Calculated properties

At the r2SCAN meta-GGA level, MgIn4Sn in P-6m2 shows an interband ε2 (3 eV) of 3.8 and an interband ε2 (5 eV) of 0.95.

According to r2SCAN meta-GGA, AuCo₂V₂ in No. 127 has an interband ε2 (3 eV) of 29 and an interband ε2 (5 eV) of 6.7.